DFT results

According to r²SCAN on r²SCAN+rVV10 geometries, a surface Si atom (bonded to 3 Si, and to B of the adsorbate; 0.3 Å below the adsorbate-free surface's top heavy atom) beside intact adsorbed BH3 on bare Si(100) in the p(2×2) buckled-dimer reconstruction (coverage = 0.85/nm2) (remark: partly dissociated, with a bond stretched by over 18%) has a ground-state q_Bader(Si) of 0.50 e and a QTAIM charge of Si in the presence of the core hole, including the hole's charge of -1.32 e.
According to r²SCAN+rVV10, a wurtzite AlN(0001) film sandwiched between two Ir(111) electrodes under short-circuit boundary conditions (8 cation layers thick, fcc Ir strained to match the film, abrupt interfaces, single domain, layers numbered along the polarization direction) (remark: not checked against measurements) has an out-of-plane polar displacement of cations relative to anions in cation layer 7 of 0.59 Å and an out-of-plane polar displacement of cations relative to anions in cation layer 8 of 0.63 Å.
At the ωB97M-V//ωB97X-D3(BJ) level, the gas-phase dissociation WO2Me → WO2 + CH3 (remark: not checked against measurements; spin-contaminated) shows a bond dissociation energy at 0 K of 3.42 eV.
At the PBEsol on r²SCAN geometries level, the coherent (111) twin boundary in zinc selenide (space group F-43m) (ortho-twin, ε_⊥ = −3%, work term at constant σ_⊥ included) shows a fault-induced potential step ΔV (electron potential energy), crossing towards the cation face of 0.007 eV.
At the LAK on r²SCAN geometries level, a Zn atom (neighbours O at 1.87, 1.99 and 2.07 Å; H at 1.72 Å; nearest metal Ga at 2.95 Å; 1.72 Å from the defect) at an O vacancy holding one H (charge 0; as H on metal; the missing O was bonded to 1 Ga and 2 Zn; nearest metals Ga at 1.7 Å, Zn at 2.1 Å, In at 2.6 Å, Zn at 3.0 Å and Zn at 3.4 Å) in InGaZnO₄ (amorphous) (remark: not checked against measurements; a learned potential made the glass; the isotropic part lacks core polarization; this form is never the stable one in HSE06) shows a ⁶⁷Zn isotropic hyperfine parameter A_iso of 16.9 MHz, a principal value of A(⁶⁷Zn) with the smallest magnitude of 15.7 MHz, an intermediate-magnitude ⁶⁷Zn A-tensor principal component of 15.8 MHz and a ⁶⁷Zn hyperfine principal value (largest in magnitude) of 19.3 MHz.
At the r²SCAN+rVV10 level, Cu adatom on freestanding pristine h-BN monolayer, biaxially stretched by 2% (remark: not checked against measurements) shows an E_b for penetration through the sheet, from the landing site of 6.14 eV.
According to HSE06//r²SCAN+rVV10, fluorinated monoclinic HfO2(-111), with 18.3 F per nm² (remark: the surface is metastable, as it has a lower form; a thin slab's edges, which may be those of its other face) has an energy of the top of the valence band relative to the vacuum level of -10.55 eV and an E_C relative to E_vac of -4.21 eV.
According to HISS + transition-state theory with r²SCAN prefactors, oxygen vacancy in amorphous In–Ga–O (In:Ga = 1:1) (sample-averaged) (remark: a learned potential made the glass; not checked against measurements) has a lg(D / cm² s⁻¹) at 100 °C for q = +2 of -23.1, a lg(D / cm² s⁻¹) at 200 °C for q = +2 of -18.5, a lg(D / cm² s⁻¹) at 300 °C for q = +2 of -15.6 and a lg(D / cm² s⁻¹) at 400 °C for q = +2 of -13.5.
According to r²SCAN, calcium replacing carbon (Ca_{C}) in 3C-silicon carbide (off-site Ca, q = +3, total spin moment 1 μ_B) has an off-center displacement of Ca of 0.96 Å.
At the r²SCAN+rVV10 level, a surface Zn atom (bonded to 3 O, and to Cl of the adsorbate; 1.3 Å below the adsorbate-free surface's top heavy atom) beside intact adsorbed MoO2Cl2 on hydroxylated wurtzite ZnO(0001), with 5.6 bridging OH per nm² (coverage 0.92 per nm²) (remark: the slab has an unscreened polarization field; partly dissociated, with a bond stretched by over 18%; a bond of the surface opens) shows a minimum Zn–O bond length of 1.93 Å, a longest Zn–O bond length of 1.98 Å and a Zn–Cl(ads) bond length of 2.34 Å.
At the HSE06 level, Sn on Ge's site in diamond-cubic Ge (space group Fd-3m) (in its lowest form at each charge) shows a relaxation volume in charge state 0 of 10.7 Å³, a biaxial strain coefficient of the formation energy, (001) plane, tensile strain positive, charge state q = 0 of -63 meV/% and a dE_f/dε (uniaxial stress ∥ [110], tensile ε > 0, q = 0) of -31 meV/%.
At the ωB97M-V/SMD//B3LYP-D4 with no outer waters and a literature proton hydration energy level, the [Mo(OH)₃(H₂O)₃]⁺/⁰ couple in water (remark: this method missed its lab check; the method's mean absolute error on like measurements is 0.49 V) shows a standard potential E° vs. SHE of -0.50 V.